Relaxed structures from a DFT study of O on N's site next to Zr on Al's site in AlN (P63mc)

They can include metastable forms and reference structures, such as a clean host or a free molecule. Learned potentials proposed many of the starting structures, and made any amorphous part.

A periodic cell (Al149N149OZr, charge +1, net moment 1 μB), relaxed in DD-r2SCAN (23.6% exact exchange):
300
Lattice="15.468 0 0 -7.734 13.3956 0 0 0 14.8518" pbc="T T T"
Al 0.002 1.79 -0.001
Al 3.093 1.79 0
Al 6.184 1.79 -0.001
Al 9.222 1.887 0.016
Al 12.431 1.887 0.016
Al -1.535 4.489 0.003
Al 1.549 4.464 0
Al 4.637 4.464 0
Al 7.721 4.489 0.003
Al 10.827 4.497 0.001
Al -0.008 7.129 0.004
Al 3.093 7.139 0.001
Al 6.194 7.129 0.004
Al -3.094 7.151 -0.001
Al 9.28 7.151 -0.001
Al -4.641 9.825 -0.001
Al -1.559 9.818 -0.001
Al 1.504 9.764 0.013
Al 4.682 9.765 0.013
Al 7.745 9.818 -0.001
Al -6.167 12.505 0.006
Al -3.115 12.505 0.006
Al -0.083 12.492 0.02
Al 6.269 12.492 0.02
N -0.01 1.783 1.887
N 3.093 1.786 1.889
N 6.195 1.783 1.887
N 9.294 1.784 1.874
N 12.359 1.784 1.874
N -1.551 4.463 1.892
N 1.545 4.462 1.889
N 4.641 4.462 1.889
N 7.736 4.463 1.892
N 10.827 4.467 1.889
N -3.094 7.144 1.89
N -0.003 7.139 1.894
N 3.093 7.143 1.89
N 6.189 7.139 1.894
N 9.28 7.144 1.89
N -4.641 9.825 1.891
N -1.548 9.823 1.892
N 1.539 9.813 1.895
N 4.647 9.813 1.895
N 7.734 9.823 1.892
N -6.186 12.504 1.895
N -3.096 12.504 1.895
N -0.006 12.499 1.899
N 6.192 12.499 1.899
N 3.093 12.492 1.968
Al 1.546 0.894 2.477
Al 4.64 0.894 2.477
Al 7.736 0.888 2.483
Al 10.827 0.88 2.501
Al 13.918 0.888 2.483
Al -0.001 3.572 2.477
Al 3.093 3.572 2.476
Al 6.187 3.572 2.477
Al 9.284 3.58 2.486
Al 12.37 3.58 2.486
Al 1.546 6.249 2.477
Al 4.64 6.249 2.477
Al -1.55 6.251 2.481
Al 7.736 6.251 2.481
Al 10.827 6.257 2.478
Al -3.096 8.931 2.476
Al -0.008 8.923 2.485
Al 3.093 8.927 2.483
Al 6.194 8.923 2.485
Al 9.282 8.931 2.476
Al -4.641 11.609 2.481
Al -1.555 11.605 2.487
Al 1.543 11.596 2.499
Al 4.643 11.596 2.499
Al 7.741 11.605 2.487
N 1.544 0.895 4.366
N 4.641 0.895 4.366
N 7.74 0.894 4.371
N 10.827 0.901 4.386
N 13.914 0.894 4.371
N -0.002 3.571 4.365
N 3.093 3.572 4.365
N 6.187 3.571 4.365
N 9.281 3.569 4.37
N 12.373 3.569 4.37
N -1.549 6.249 4.368
N 1.546 6.25 4.366
N 4.64 6.25 4.366
N 7.735 6.249 4.368
N 10.827 6.25 4.367
N -3.095 8.93 4.366
N -0.002 8.928 4.373
N 3.093 8.931 4.374
N 6.188 8.928 4.373
N 9.281 8.93 4.366
N -4.641 11.61 4.369
N -1.548 11.61 4.374
N 1.539 11.605 4.387
N 4.647 11.605 4.387
N 7.734 11.61 4.374
Al -0.001 1.787 4.952
Al 3.093 1.787 4.95
Al 6.186 1.787 4.952
Al 9.281 1.788 4.97
Al 12.372 1.788 4.97
Al -1.546 4.465 4.953
Al 1.547 4.464 4.95
Al 4.639 4.464 4.95
Al 7.732 4.465 4.953
Al 10.827 4.467 4.955
Al -3.095 7.145 4.952
Al -0.001 7.141 4.952
Al 3.093 7.142 4.951
Al 6.187 7.141 4.952
Al 9.281 7.145 4.952
Al -4.641 9.823 4.951
Al -1.55 9.822 4.954
Al 1.544 9.82 4.963
Al 4.642 9.82 4.963
Al 7.736 9.822 4.954
Al -6.186 12.504 4.953
Al -3.096 12.504 4.953
Al -0.002 12.501 4.963
Al 3.093 12.5 4.955
Al 6.188 12.501 4.963
N -0.001 1.787 6.841
N 3.093 1.787 6.84
N 6.186 1.787 6.841
N -1.547 4.465 6.842
N 1.546 4.464 6.84
N 4.64 4.464 6.84
N 7.733 4.465 6.842
N 10.827 4.467 6.844
N -3.095 7.145 6.841
N 0 7.143 6.841
N 3.093 7.142 6.84
N 6.186 7.143 6.841
N 9.28 7.145 6.841
N -4.641 9.824 6.841
N -1.549 9.823 6.842
N 7.735 9.823 6.842
N -6.187 12.505 6.841
N -3.095 12.505 6.841
N 9.283 1.786 6.861
N 12.371 1.786 6.861
N 1.546 9.825 6.855
N 4.64 9.825 6.855
N 0.001 12.503 6.856
N 3.093 12.504 6.857
N 6.185 12.503 6.856
Al 1.548 0.894 7.424
Al 4.638 0.894 7.424
Al 7.728 0.896 7.428
Al 10.827 0.889 7.444
Al 13.926 0.896 7.428
Al 0.001 3.573 7.424
Al 3.093 3.572 7.424
Al 6.185 3.573 7.424
Al 9.279 3.578 7.427
Al 12.374 3.578 7.427
Al 1.546 6.25 7.424
Al 4.639 6.25 7.424
Al -1.548 6.253 7.423
Al 7.734 6.253 7.423
Al 10.827 6.255 7.425
Al -3.096 8.931 7.425
Al -0.005 8.928 7.424
Al 3.093 8.924 7.425
Al 6.191 8.928 7.424
Al 9.282 8.931 7.425
Al -4.641 11.61 7.423
Al -1.553 11.607 7.423
Al 1.548 11.61 7.438
Al 4.637 11.61 7.438
Al 7.738 11.607 7.423
N 1.547 0.895 9.316
N 4.639 0.895 9.316
N 7.728 0.898 9.318
N 13.926 0.898 9.318
N 0.001 3.573 9.316
N 3.093 3.573 9.316
N 6.185 3.573 9.316
N 9.28 3.58 9.318
N 12.374 3.58 9.318
N -1.549 6.254 9.313
N 1.546 6.251 9.315
N 4.64 6.251 9.315
N 7.734 6.254 9.313
N 10.827 6.255 9.315
N -3.096 8.931 9.316
N -0.006 8.928 9.313
N 3.093 8.924 9.312
N 6.192 8.928 9.313
N 9.281 8.931 9.316
N -4.641 11.609 9.313
N -1.553 11.607 9.312
N 1.552 11.614 9.349
N 4.634 11.614 9.349
N 7.739 11.607 9.312
N 10.827 0.889 9.36
Al 0.007 1.791 9.9
Al 3.093 1.788 9.899
Al 6.179 1.791 9.9
Al 9.264 1.8 9.886
Al 12.39 1.8 9.886
Al -1.542 4.472 9.895
Al 1.548 4.466 9.899
Al 4.638 4.466 9.899
Al 7.728 4.472 9.895
Al 10.827 4.474 9.896
Al -3.094 7.147 9.897
Al -0.001 7.142 9.895
Al 3.093 7.139 9.9
Al 6.187 7.142 9.895
Al 9.28 7.147 9.897
Al -4.641 9.825 9.898
Al -1.551 9.823 9.897
Al 1.544 9.806 9.887
Al 4.642 9.806 9.887
Al 7.736 9.823 9.897
Al -6.183 12.504 9.895
Al -3.099 12.504 9.895
Al -0.018 12.507 9.886
Al 3.093 12.499 9.935
Al 6.203 12.507 9.886
N 0.001 1.789 11.795
N 3.093 1.789 11.792
N 6.185 1.789 11.795
N 9.263 1.807 11.787
N 12.391 1.807 11.787
N -1.54 4.473 11.785
N 1.547 4.465 11.791
N 4.639 4.465 11.791
N 7.726 4.473 11.785
N 10.827 4.472 11.79
N -3.093 7.147 11.789
N -0.001 7.139 11.785
N 3.093 7.141 11.793
N 6.186 7.139 11.785
N 9.279 7.147 11.789
N -4.641 9.826 11.79
N -1.548 9.825 11.791
N 1.542 9.799 11.773
N 4.644 9.799 11.773
N 7.734 9.825 11.791
N -6.181 12.507 11.785
N -3.101 12.507 11.785
N -0.027 12.511 11.771
N 6.213 12.511 11.771
N 3.093 12.517 11.93
Al 10.827 0.977 12.274
Al 1.469 11.563 12.329
Al 4.717 11.563 12.329
Al 1.55 0.894 12.373
Al 4.635 0.894 12.373
Al 7.723 0.893 12.363
Al 13.93 0.893 12.363
Al 0.003 3.577 12.373
Al 3.093 3.573 12.374
Al 6.183 3.577 12.373
Al 9.27 3.604 12.365
Al 12.384 3.604 12.365
Al 1.545 6.25 12.374
Al 4.64 6.25 12.374
Al -1.547 6.257 12.372
Al 7.732 6.257 12.372
Al 10.827 6.263 12.372
Al -3.097 8.932 12.374
Al -0.012 8.915 12.373
Al 3.093 8.924 12.371
Al 6.197 8.915 12.373
Al 9.283 8.932 12.374
Al -4.641 11.611 12.373
Al -1.569 11.609 12.372
Al 7.755 11.609 12.372
O 10.827 1.228 14.165
N 1.344 11.509 14.211
N 4.842 11.509 14.211
N 1.542 0.895 14.267
N 4.643 0.895 14.267
N 7.768 0.887 14.265
N 13.886 0.887 14.265
N -0.005 3.572 14.267
N 3.093 3.572 14.266
N 6.191 3.572 14.267
N 9.271 3.618 14.258
N 12.383 3.618 14.258
N 1.545 6.25 14.267
N 4.641 6.25 14.267
N -1.551 6.255 14.263
N 7.737 6.255 14.263
N 10.827 6.265 14.263
N -3.1 8.931 14.265
N -0.027 8.897 14.263
N 3.093 8.942 14.268
N 6.213 8.897 14.263
N 9.286 8.931 14.265
N -4.641 11.61 14.264
N -1.595 11.608 14.263
N 7.78 11.608 14.263
Zr 3.093 12.476 14.61

A periodic cell (Al149N149OZr, net moment 2 μB), relaxed in DD-r2SCAN (23.6% exact exchange):
300
Lattice="15.468 0 0 -7.734 13.3956 0 0 0 14.8518" pbc="T T T"
Al 0.002 1.788 0.004
Al 3.093 1.787 0
Al 6.184 1.787 0.004
Al 9.21 1.917 0.038
Al 12.444 1.917 0.038
Al -1.528 4.5 0.007
Al 1.549 4.461 0.001
Al 4.637 4.461 0.001
Al 7.713 4.5 0.007
Al 10.827 4.502 0.003
Al -0.004 7.13 0.005
Al 6.19 7.13 0.005
Al -3.092 7.155 0
Al 9.278 7.155 0
Al -4.641 9.828 -0.001
Al 1.513 9.765 0.006
Al 4.673 9.765 0.006
Al -6.172 12.505 0.005
Al -3.11 12.505 0.005
Al -0.053 12.479 0.002
Al 6.239 12.479 0.002
N -0.003 1.788 1.893
N 3.093 1.787 1.891
N 6.189 1.788 1.893
N 9.28 1.807 1.897
N 12.374 1.807 1.897
N -1.544 4.473 1.898
N 1.547 4.464 1.892
N 4.639 4.464 1.892
N 7.73 4.473 1.898
N 10.827 4.476 1.895
N -3.092 7.149 1.893
N 0 7.142 1.896
N 3.093 7.142 1.89
N 6.185 7.142 1.896
N 9.278 7.149 1.893
N -4.641 9.828 1.891
N -1.547 9.826 1.889
N 1.545 9.818 1.895
N 4.641 9.818 1.895
N 7.733 9.826 1.889
N -6.185 12.506 1.896
N -3.097 12.506 1.896
N -0.007 12.505 1.89
N 3.093 12.539 1.939
N 6.193 12.505 1.89
Al 1.546 0.895 2.478
Al 4.64 0.895 2.478
Al 7.734 0.892 2.48
Al 10.827 0.902 2.498
Al 13.92 0.892 2.48
Al 0 3.575 2.48
Al 3.093 3.572 2.478
Al 6.185 3.575 2.48
Al 9.28 3.593 2.494
Al 12.374 3.593 2.494
Al -1.547 6.259 2.483
Al 1.547 6.25 2.477
Al 4.639 6.25 2.477
Al 7.732 6.259 2.483
Al 10.827 6.263 2.479
Al -3.094 8.936 2.474
Al -0.002 8.932 2.479
Al 3.093 8.93 2.476
Al 6.187 8.932 2.479
Al 9.28 8.936 2.474
Al -4.641 11.612 2.48
Al -1.549 11.61 2.479
Al 1.558 11.62 2.463
Al 4.627 11.62 2.463
Al 7.735 11.61 2.479
N 1.546 0.896 4.368
N 4.64 0.896 4.368
N 7.737 0.897 4.369
N 10.827 0.912 4.384
N 13.917 0.897 4.369
N -0.001 3.574 4.37
N 3.093 3.572 4.368
N 6.187 3.574 4.37
N 9.28 3.58 4.377
N 12.374 3.58 4.377
N 1.546 6.25 4.367
N 4.64 6.25 4.367
N -1.549 6.254 4.372
N 7.734 6.254 4.372
N 10.827 6.256 4.369
N -3.095 8.933 4.365
N -0.003 8.93 4.368
N 3.093 8.929 4.367
N 6.189 8.93 4.368
N 9.281 8.933 4.365
N -4.641 11.612 4.369
N -1.549 11.612 4.368
N 1.542 11.609 4.365
N 4.644 11.609 4.365
N 7.734 11.612 4.368
Al 3.093 7.144 4.949
Al -1.548 9.825 4.949
Al 1.545 9.826 4.946
Al 4.64 9.826 4.946
Al 7.734 9.825 4.949
Al 3.093 12.506 4.936
Al -0.001 1.787 4.953
Al 3.093 1.787 4.954
Al 6.187 1.787 4.953
Al 9.28 1.793 4.964
Al 12.374 1.793 4.964
Al -1.545 4.469 4.958
Al 1.547 4.465 4.953
Al 4.639 4.465 4.953
Al 7.731 4.469 4.958
Al 10.827 4.472 4.961
Al -3.094 7.149 4.953
Al 0.001 7.145 4.951
Al 6.185 7.145 4.951
Al 9.28 7.149 4.953
Al -4.641 9.825 4.951
Al -6.188 12.505 4.951
Al -3.094 12.505 4.951
Al 0.002 12.503 4.951
Al 6.184 12.503 4.951
N -0.001 1.787 6.842
N 3.093 1.786 6.844
N 6.187 1.787 6.842
N -1.547 4.465 6.847
N 1.546 4.463 6.843
N 4.64 4.463 6.843
N 7.733 4.465 6.847
N 10.827 4.468 6.849
N -3.095 7.146 6.843
N 0 7.142 6.84
N 3.093 7.14 6.838
N 6.186 7.142 6.84
N 9.281 7.146 6.843
N -4.641 9.824 6.841
N -1.549 9.823 6.838
N 1.545 9.823 6.838
N 4.641 9.823 6.838
N 7.735 9.823 6.838
N -6.187 12.505 6.841
N -3.095 12.505 6.841
N -0.001 12.504 6.843
N 3.093 12.503 6.837
N 6.187 12.504 6.843
N 9.281 1.788 6.853
N 12.372 1.788 6.853
Al 1.545 0.894 7.428
Al 4.64 0.894 7.428
Al 7.733 0.895 7.427
Al 10.827 0.887 7.434
Al 13.921 0.895 7.427
Al 0 3.571 7.429
Al 3.093 3.572 7.428
Al 6.186 3.571 7.429
Al 9.28 3.574 7.433
Al 12.373 3.574 7.433
Al 1.546 6.25 7.425
Al 4.639 6.25 7.425
Al -1.548 6.252 7.426
Al 7.733 6.252 7.426
Al 10.827 6.255 7.429
Al -3.095 8.932 7.426
Al -0.003 8.929 7.419
Al 3.093 8.927 7.415
Al 6.189 8.929 7.419
Al 9.28 8.932 7.426
Al -4.641 11.611 7.424
Al -1.549 11.609 7.42
Al 1.548 11.609 7.422
Al 4.638 11.609 7.422
Al 7.735 11.609 7.42
N 1.544 0.894 9.319
N 4.642 0.894 9.319
N 7.735 0.897 9.316
N 10.827 0.879 9.336
N 13.919 0.897 9.316
N -0.001 3.569 9.32
N 3.093 3.57 9.319
N 6.187 3.569 9.32
N 9.282 3.572 9.323
N 12.372 3.572 9.323
N -1.55 6.25 9.315
N 1.546 6.247 9.315
N 4.64 6.247 9.315
N 7.736 6.25 9.315
N 10.827 6.253 9.319
N -3.095 8.931 9.316
N -0.007 8.924 9.306
N 3.093 8.92 9.301
N 6.193 8.924 9.306
N 9.281 8.931 9.316
N -4.641 11.61 9.313
N -1.553 11.607 9.307
N 1.544 11.605 9.317
N 4.642 11.605 9.317
N 7.739 11.607 9.307
Al -0.003 1.785 9.908
Al 3.093 1.785 9.903
Al 6.189 1.785 9.908
Al 9.281 1.785 9.906
Al 12.373 1.785 9.906
Al -1.546 4.466 9.9
Al 1.546 4.463 9.902
Al 4.64 4.463 9.902
Al 7.732 4.466 9.9
Al 10.827 4.469 9.904
Al -3.094 7.146 9.9
Al -0.001 7.141 9.896
Al 3.093 7.139 9.898
Al 6.187 7.141 9.896
Al 9.28 7.146 9.9
Al -4.641 9.825 9.899
Al -1.547 9.822 9.897
Al 1.545 9.808 9.883
Al 4.641 9.808 9.883
Al 7.733 9.822 9.897
Al -6.186 12.502 9.897
Al -3.096 12.502 9.897
Al -0.01 12.504 9.884
Al 3.093 12.482 9.918
Al 6.196 12.504 9.884
N -0.012 1.782 11.803
N 3.093 1.784 11.794
N 6.198 1.782 11.803
N 9.289 1.795 11.802
N 12.365 1.795 11.802
N -1.544 4.468 11.789
N 1.545 4.459 11.793
N 4.641 4.459 11.793
N 7.73 4.468 11.789
N 10.827 4.475 11.796
N -3.093 7.147 11.791
N -0.002 7.134 11.785
N 3.093 7.134 11.789
N 6.188 7.134 11.785
N 9.279 7.147 11.791
N -4.641 9.825 11.79
N -1.547 9.822 11.79
N 1.539 9.789 11.761
N 4.647 9.789 11.761
N 7.733 9.822 11.79
N 3.093 12.444 11.829
N -6.182 12.505 11.786
N -3.1 12.505 11.786
N -0.029 12.509 11.764
N 6.215 12.509 11.764
Al 1.478 11.57 12.336
Al 4.708 11.57 12.336
Al 1.543 0.891 12.375
Al 4.643 0.891 12.375
Al 7.754 0.882 12.381
Al 10.827 0.892 12.372
Al 13.9 0.882 12.381
Al -0.003 3.57 12.377
Al 3.093 3.57 12.376
Al 6.189 3.57 12.377
Al 9.278 3.59 12.373
Al 12.376 3.59 12.373
Al 1.545 6.247 12.374
Al 4.641 6.247 12.374
Al -1.547 6.253 12.374
Al 7.733 6.253 12.374
Al 10.827 6.262 12.377
Al -3.095 8.933 12.376
Al -0.005 8.916 12.375
Al 3.093 8.926 12.365
Al 6.191 8.916 12.375
Al 9.281 8.933 12.376
Al -4.641 11.611 12.375
Al -1.561 11.609 12.373
Al 7.746 11.609 12.373
N 1.337 11.463 14.192
N 4.848 11.464 14.192
N 1.544 0.895 14.269
N 4.642 0.895 14.269
N 7.764 0.895 14.284
N 13.89 0.895 14.284
O 10.827 1.374 14.283
N -0.002 3.573 14.272
N 3.093 3.569 14.268
N 6.188 3.573 14.272
N 9.257 3.647 14.265
N 12.397 3.647 14.265
N 1.545 6.243 14.268
N 4.641 6.243 14.268
N -1.548 6.262 14.265
N 7.734 6.262 14.265
N 10.827 6.274 14.267
N -3.099 8.935 14.266
N -0.028 8.888 14.264
N 3.093 8.92 14.263
N 6.213 8.888 14.264
N 9.285 8.935 14.266
N -4.641 11.612 14.266
N -1.593 11.61 14.263
N 7.779 11.61 14.263
Zr 3.093 12.58 14.507
Al 3.093 7.135 14.849
Al -1.551 9.821 14.846
Al 7.737 9.821 14.846

A periodic cell (Al149N149OZr, charge -1, net moment 1 μB), relaxed in DD-r2SCAN (23.6% exact exchange):
300
Lattice="15.468 0 0 -7.734 13.3956 0 0 0 14.8518" pbc="T T T"
Al 0.006 1.792 0
Al 9.285 1.781 -0.001
Al 12.378 1.783 0.003
Al -1.533 4.467 0.003
Al 1.58 4.51 0.016
Al 10.834 4.464 -0.001
Al -4.638 9.823 0.001
Al -1.54 9.819 0.002
Al 4.618 9.771 0.016
Al -6.187 12.502 0.001
Al -3.092 12.5 0.001
Al 3.098 12.49 0.003
Al 6.185 12.494 0
N 4.648 4.261 1.807
N 6.368 7.239 1.807
N 3.077 1.748 1.886
N -0.001 1.78 1.892
N 6.206 1.75 1.887
N 9.285 1.783 1.891
N 12.375 1.785 1.895
N -1.546 4.464 1.899
N 1.544 4.467 1.926
N 7.738 4.463 1.88
N 10.832 4.463 1.891
N -3.089 7.146 1.889
N -0.013 7.142 1.89
N 9.321 7.146 1.887
N -4.632 9.825 1.891
N -1.54 9.819 1.896
N 1.542 9.835 1.89
N 4.638 9.825 1.926
N 7.758 9.856 1.886
N -6.184 12.5 1.891
N -3.092 12.494 1.891
N 0 12.497 1.889
N 3.095 12.502 1.899
N 6.192 12.506 1.892
Zr 4.479 6.344 2.125
Al 1.539 0.88 2.48
Al 4.642 0.886 2.469
Al 7.742 0.882 2.477
Al 10.829 0.893 2.479
Al 13.921 0.893 2.477
Al 3.083 3.522 2.478
Al 6.203 3.535 2.472
Al -0.007 3.558 2.49
Al 9.282 3.571 2.47
Al 12.375 3.57 2.479
Al 10.841 6.25 2.477
Al -1.56 6.251 2.481
Al 7.774 6.255 2.472
Al -3.09 8.93 2.475
Al 0.007 8.926 2.489
Al 9.288 8.932 2.469
Al 6.226 8.964 2.478
Al -4.639 11.609 2.475
Al -1.545 11.606 2.475
Al 1.54 11.62 2.481
Al 4.649 11.623 2.49
Al 7.741 11.622 2.48
Al 1.433 6.22 2.601
Al 3.063 9.044 2.601
O 2.785 7.322 2.895
N 1.542 0.887 4.373
N 4.638 0.89 4.363
N 7.729 0.901 4.368
N 10.824 0.9 4.37
N 13.917 0.895 4.368
N -0.025 3.543 4.379
N 3.08 3.56 4.37
N 6.183 3.57 4.362
N 9.275 3.575 4.363
N 12.366 3.571 4.37
N -1.584 6.251 4.372
N 4.629 6.257 4.421
N 7.734 6.256 4.362
N 10.818 6.251 4.368
N -3.097 8.932 4.368
N 0 8.93 4.384
N 6.19 8.948 4.37
N 9.282 8.933 4.363
N -4.641 11.61 4.367
N -1.55 11.612 4.368
N 1.528 11.641 4.372
N 4.653 11.645 4.379
N 7.736 11.616 4.373
N 1.404 6.167 4.501
N 3.095 9.096 4.501
Al 3.03 7.181 4.82
Al 6.18 1.792 4.949
Al 4.628 4.487 4.938
Al 7.723 4.471 4.942
Al 6.162 7.144 4.938
Al 9.272 7.147 4.949
Al -4.642 9.825 4.95
Al -3.096 12.503 4.95
Al -0.008 1.773 4.96
Al 3.093 1.781 4.953
Al 9.276 1.791 4.95
Al 12.371 1.788 4.954
Al 1.519 4.419 4.998
Al -1.555 4.464 4.956
Al 10.821 4.466 4.95
Al -3.114 7.146 4.957
Al -0.055 7.142 5.005
Al -1.552 9.826 4.954
Al 7.738 9.827 4.953
Al 1.521 9.872 5.005
Al 4.666 9.87 4.998
Al -6.186 12.501 4.957
Al -0.012 12.519 4.957
Al 3.09 12.509 4.956
Al 6.194 12.516 4.96
N 3.091 1.777 6.843
N 6.183 1.786 6.84
N 9.278 1.789 6.842
N 12.372 1.787 6.847
N -1.554 4.465 6.848
N 4.633 4.455 6.839
N 7.731 4.467 6.835
N 10.823 4.466 6.842
N -3.107 7.147 6.847
N 9.278 7.147 6.84
N 3.065 7.16 6.802
N 6.192 7.156 6.839
N -4.643 9.826 6.841
N -1.56 9.831 6.844
N 7.741 9.83 6.843
N -6.187 12.502 6.847
N -3.097 12.503 6.841
N -0.009 12.512 6.847
N 3.09 12.509 6.848
N -0.006 1.779 6.85
N 1.538 4.437 6.879
N -0.038 7.158 6.882
N 1.516 9.848 6.882
N 4.66 9.845 6.879
N 6.19 12.511 6.85
Al 1.544 0.892 7.43
Al 4.639 0.892 7.424
Al 7.729 0.9 7.427
Al 10.824 0.897 7.43
Al 13.918 0.895 7.437
Al -0.012 3.564 7.44
Al 3.095 3.564 7.429
Al 6.18 3.577 7.416
Al 9.275 3.575 7.422
Al 12.369 3.573 7.43
Al -1.566 6.248 7.442
Al 1.541 6.256 7.39
Al 4.616 6.265 7.365
Al 7.726 6.255 7.416
Al 10.819 6.251 7.427
Al -3.1 8.932 7.429
Al -0.018 8.941 7.445
Al 3.086 8.933 7.39
Al 6.195 8.932 7.429
Al 9.28 8.932 7.424
Al -4.642 11.61 7.428
Al -1.552 11.614 7.429
Al 1.539 11.627 7.442
Al 4.641 11.623 7.44
Al 7.733 11.612 7.43
N 1.543 0.892 9.32
N 4.64 0.889 9.313
N 7.734 0.895 9.316
N 10.827 0.896 9.321
N 13.919 0.894 9.327
N -0.012 3.566 9.323
N 3.094 3.563 9.314
N 6.19 3.569 9.306
N 9.283 3.571 9.312
N 12.371 3.571 9.321
N -1.56 6.245 9.326
N 7.738 6.25 9.306
N 10.826 6.25 9.316
N 1.541 6.252 9.297
N 4.64 6.251 9.281
N -3.097 8.931 9.32
N -0.013 8.937 9.324
N 3.09 8.935 9.297
N 6.195 8.934 9.314
N 9.283 8.932 9.313
N -4.641 11.61 9.318
N -1.549 11.612 9.32
N 1.546 11.623 9.326
N 4.639 11.623 9.323
N 7.733 11.613 9.32
Al -0.002 1.787 9.911
Al 3.094 1.783 9.898
Al 6.186 1.786 9.894
Al 9.28 1.787 9.902
Al 12.373 1.787 9.909
Al -1.55 4.463 9.912
Al 1.544 4.466 9.876
Al 4.64 4.469 9.875
Al 7.735 4.464 9.888
Al 10.826 4.465 9.902
Al -3.098 7.145 9.906
Al -0.004 7.145 9.883
Al 3.096 7.143 9.869
Al 6.184 7.143 9.875
Al 9.28 7.145 9.894
Al -4.642 9.824 9.904
Al -1.552 9.826 9.909
Al 1.544 9.826 9.883
Al 4.638 9.826 9.876
Al 7.737 9.825 9.898
Al -6.188 12.503 9.903
Al -3.095 12.503 9.904
Al -0.002 12.505 9.906
Al 3.094 12.506 9.911
Al 6.186 12.503 9.911
N 0 1.787 11.801
N 3.094 1.776 11.784
N 6.19 1.775 11.781
N 9.284 1.783 11.792
N 12.375 1.785 11.799
N -1.544 4.463 11.801
N 1.545 4.46 11.761
N 4.645 4.451 11.765
N 7.742 4.46 11.774
N 10.832 4.463 11.792
N -3.092 7.145 11.795
N -0.007 7.15 11.768
N 3.109 7.135 11.763
N 6.201 7.147 11.765
N 9.291 7.147 11.781
N -4.639 9.824 11.794
N -1.551 9.825 11.797
N 1.539 9.826 11.767
N 4.643 9.827 11.761
N 7.743 9.828 11.784
N -6.186 12.502 11.792
N -3.093 12.5 11.794
N 0 12.5 11.795
N 3.096 12.501 11.801
N 6.186 12.502 11.801
Al 3.086 3.569 12.348
Al 4.664 6.237 12.35
Al 1.545 6.251 12.333
Al 3.093 8.931 12.333
Al 6.186 8.938 12.348
Al 1.547 0.891 12.377
Al 4.642 0.892 12.374
Al 7.736 0.889 12.375
Al 10.83 0.889 12.383
Al 13.922 0.892 12.384
Al 0.011 3.579 12.387
Al 6.195 3.564 12.354
Al 9.284 3.57 12.375
Al 12.379 3.572 12.383
Al 7.745 6.248 12.354
Al -1.539 6.253 12.376
Al 10.832 6.251 12.375
Al -3.093 8.93 12.38
Al 0.003 8.928 12.367
Al 9.282 8.929 12.374
Al -4.64 11.609 12.378
Al -1.546 11.608 12.38
Al 1.548 11.602 12.376
Al 4.64 11.596 12.387
Al 7.735 11.609 12.377
N 6.215 3.541 14.234
N 3.074 3.553 14.231
N 4.742 6.192 14.223
N 7.775 6.243 14.234
N 1.525 6.255 14.193
N 3.079 8.948 14.193
N 6.194 8.956 14.231
N 1.545 0.887 14.264
N 4.642 0.889 14.266
N 7.743 0.882 14.264
N 10.833 0.886 14.273
N 13.924 0.891 14.273
N 0.019 3.582 14.281
N 9.291 3.566 14.265
N 12.383 3.57 14.273
N 10.842 6.248 14.264
N -1.542 6.253 14.267
N -3.091 8.931 14.27
N 0 8.93 14.263
N 9.285 8.93 14.266
N -4.639 11.609 14.268
N -1.546 11.607 14.27
N 1.548 11.605 14.267
N 4.642 11.588 14.281
N 7.738 11.614 14.264
Al 3.089 1.781 14.846
Al 6.197 1.773 14.849
Al 4.64 4.4 14.791
Al 7.736 4.464 14.835
Al 0.018 7.14 14.84
Al 3.13 7.123 14.799
Al 9.297 7.141 14.849
Al 6.243 7.176 14.791
Al 1.56 9.809 14.84
Al 7.736 9.83 14.846
Al -3.085 7.143 14.85
Al 0.005 12.495 14.85
